removal of the CH3C(O)CC(CH3)O ligand from adsorbed Ir(CH3C(O)CC(CH3)O) on Ir(111) to form Ir* + CH3C(O)CC(CH3)O*
functional: harmonic transition-state theory on RPBE//rev-vdW-DF2
log10 k_fwd (s⁻¹) at 200 °C: 5.2
log10 k_fwd (s⁻¹) at 300 °C: 6.7
log10 k_fwd (s⁻¹) at 400 °C: 7.8
log10(k_rev/s⁻¹) at 300 °C, per site at unit coverages: 7.7

reaction of Ti(N(CH3)2)2Cl2* with AlCl2* to form Ti(N(CH3)2)2Cl* and AlCl3* on Al-terminated Al3Ti(110)
functional: harmonic transition-state theory on r2SCAN+rVV10//rev-vdW-DF2
remark: the same calculation in rev-vdW-DF2 missed its lab check on barriers
log10 of the forward rate coefficient in s⁻¹ per surface site at 200 °C, for unit coverages of the reactants: 8.1
log10 of the forward rate coefficient in s⁻¹ per surface site at 300 °C, for unit coverages of the reactants: 8.9
log10 of the forward rate coefficient in s⁻¹ per surface site at 400 °C, for unit coverages of the reactants: 9.4
log10(k_rev/s⁻¹) at 300 °C, per site at unit coverages: 6.9